First-principles data

KAg₂SbSe₄ (#121), neutral K vacancy defect, pure-element reservoirs, 32-atom supercell | DFT (PBEsol) | defect formation energy: 2.98 eV
In₂Cu₂Hf₂Se₅S (#6) | r2SCAN meta-GGA | E_f: -0.96 eV/atom
MgPbSnS₃ (#156), Al on the Sn site, 1 in every 4 substituted | DFT (PBEsol) | substitution energy: -0.15 eV
Bi₂S₂Te (#166), nanosheet, 3 layers thick | HSE06+D3 | E_vac − E_CBM: 4.76 eV